{"compound": "zinc-blende GaAs", "space_group": "F-43m", "system": "S on As's site next to interstitial H, charge 0, atom: As with 4 Ga at 2.42 to 2.46 Å, 2.9 Å from the defect", "method": "HSE06 ΔSCF on r²SCAN geometries", "remark": "such values missed their lab check; one k-point can split like atoms by about 0.3 eV", "core-level As 3d binding-energy shift (relative to the perfect crystal) [eV]": -0.14}